Relaxed structures from a DFT study of an O vacancy near the interface of amorphous La2O3 on amorphous SiO2

They can include metastable forms and reference structures, such as a clean host or a free molecule. Learned potentials proposed many of the starting structures, and made any amorphous part.

A reaction's end (HLa36O123Si35, charge +1), relaxed in HSE06:
195
Lattice="11 0 0 0 11 0 0 0 26.0342" pbc="T T T"
Si 1.351 3.917 0.02
La 4.854 10.405 0.152
O 5.612 8.079 0.28
O 0.935 8.197 0.367
La 1.304 0.906 0.472
O 7.364 10.834 0.605
O 9.942 0.419 0.84
La 8.684 3.022 0.778
O 0.075 3.248 0.752
O 2.679 3.354 0.839
La 10.308 6.464 0.95
O 2.966 10.499 1.126
La 2.792 6.982 1.395
O 6.139 3.264 1.505
O 8.782 4.944 2.199
La 7.246 8.966 2.515
O 5.343 10.535 2.477
O 0.898 6.096 2.61
O 9.484 8.202 2.552
O 8.599 2.054 2.835
La 6.471 5.296 2.834
O 1.28 0.983 2.929
O 4.106 5.678 2.905
La 10.061 0.071 3.302
La 6.35 1.499 3.419
La 2.706 3.801 3.354
O 2.756 8.264 3.378
La 3.048 10.581 3.5
O 6.382 7.463 4.034
O 4.143 2.27 4.081
La 9.595 3.882 4.244
La 0.183 7.556 4.218
O 7.93 10.229 4.346
O 6.997 4.083 4.591
O 0.434 9.834 4.802
O 0.978 3.625 4.9
La 4 7.098 4.946
O 10.075 1.63 5.058
O 3.557 4.888 5.595
O 10.013 5.774 5.639
O 6.359 1.427 5.727
La 1.188 1.504 5.833
O 2.999 10.753 5.997
O 1.795 7.321 6.06
La 7.343 8.537 6.097
La 5.325 3.447 6.162
La 8.452 0.98 6.522
La 1.419 5.107 6.764
O 5.197 8.172 6.85
La 1.349 9.413 7.016
O 8.713 3.081 7.59
O 7.322 10.284 7.645
O 10.562 10.967 7.637
La 8.787 5.579 7.746
La 4.83 10.55 7.708
O 1.432 2.762 7.766
O 8.745 7.869 7.805
O 6.263 4.934 8.072
O 4.99 2.023 8.271
O 10.9 5.248 8.609
O 2.79 9.893 8.669
O 2.905 5.404 8.834
La 4.834 6.776 9.035
La 9.288 9.73 9.145
La 10.528 2.891 9.257
La 6.989 2.958 9.252
La 3.145 2.951 9.372
O 5.169 9.122 9.815
O 8.883 1.337 10.011
O 8.585 4.487 10.139
La 1.18 6.105 10.425
O 0.056 8.476 10.483
O 1.165 3.693 10.748
O 2.66 1.221 10.904
La 2.907 9.818 10.879
O 6.142 6.548 11.11
O 3.208 7.26 11.125
O 8.486 9.793 11.403
O 4.186 3.797 11.519
O 6.54 2.408 11.568
La 6.383 8.821 11.676
La 8.028 5.32 12.11
La 8.53 1.116 12.184
Si 5.395 3.163 12.413
O 4.868 10.516 12.42
La 2.017 2.577 12.562
O 10.727 6.24 12.646
La 10.292 8.719 12.62
La 4.265 6.079 12.765
O 0.032 1.445 12.984
O 1.569 9.66 13.048
O 8.851 3.346 13.225
O 6.006 4.426 13.209
O 1.999 5.013 13.246
O 4.624 2.065 13.382
O 8.225 7.561 13.366
Si 4.748 0.46 13.694
Si 0.616 5.594 13.836
O 5.725 7.654 13.893
O 9.519 10.671 13.976
Si 10.618 0.757 14.4
O 3.342 0.181 14.455
Si 2.063 10.168 14.482
O 6.102 0.302 14.61
Si 7.172 7.711 14.592
Si 9.488 3.454 14.686
O 10.766 4.471 14.668
O 1.001 6.785 14.93
O 0.885 0.067 15.183
O 9.974 2.011 15.269
O 2.534 8.874 15.358
O 7.371 9.113 15.408
O 3.604 6.364 15.461
O 8.315 4.03 15.692
O 7.494 6.56 15.713
Si 2.269 7.342 15.746
Si 6.69 10.481 15.88
O 5.736 4.778 16.366
Si 7.349 5.12 16.385
O 7.763 0.391 16.702
Si 4.29 5.444 16.665
O 5.439 10.195 16.864
O 3.125 4.363 17.005
O 2.09 7.308 17.359
O 0.807 3.113 17.725
O 4.493 6.44 17.926
Si 8.278 1.093 18.04
O 7.942 5.125 17.951
O 9.89 1.303 18.09
Si 2.295 3.604 18.164
O 7.614 2.575 18.286
Si 3.31 7.443 18.426
Si 5.14 9.886 18.409
O 3.205 2.323 18.504
O 3.864 8.932 18.528
Si 10.64 2.598 18.73
Si 8.537 3.825 18.715
O 6.473 9.175 19.048
O 4.754 0.259 19.177
O 7.852 0.329 19.377
O 1.953 4.556 19.438
Si 3.647 1.309 19.675
O 2.819 6.976 19.863
Si 7.549 9.899 20.023
O 2.323 0.558 20.217
O 0.276 2.255 20.193
O 8.992 9.194 20.27
O 8.101 4.275 20.421
H 8.188 5.241 20.484
Si 2.47 5.582 20.576
O 4.302 2.227 20.832
Si 1.036 1.076 21.065
O 3.802 4.887 21.156
O 0.284 8.281 21.245
O 10.956 10.889 21.165
Si 10.204 9.475 21.346
O 6.75 10.113 21.394
O 1.423 5.993 21.749
Si 4.407 3.531 21.756
O 5.971 3.841 21.971
Si 7.55 3.798 22.041
Si 1.292 7.545 22.285
O 2.812 8.149 22.258
O 8.108 2.354 22.442
O 1.639 1.625 22.467
O 8.132 5.047 22.82
O 9.486 9.51 22.778
Si 6.249 10.13 22.897
O 4.699 9.75 23.111
O 3.683 3.237 23.165
O 6.373 0.619 23.507
Si 3.822 8.425 23.471
Si 2.502 2.208 23.735
O 4.86 7.243 23.802
O 0.785 7.808 23.787
O 7.118 9.095 23.771
Si 7.558 1.675 23.863
O 8.936 7.191 23.93
Si 8.7 8.768 23.951
Si 8.28 5.753 24.295
O 8.755 0.889 24.614
O 1.451 3.107 24.587
O 3.327 1.319 24.792
O 6.97 2.828 24.779
O 3.006 8.71 24.848
O 0.917 10.36 24.783
O 6.828 6.021 24.964
Si 1.304 8.851 24.992
O 9.18 4.979 25.32
Si 5.457 6.839 25.285
O 9.133 9.329 25.393
La 4.828 3.47 25.77
Si 8.798 10.848 25.919
O 1.344 5.495 25.951
O 4.491 5.742 25.952
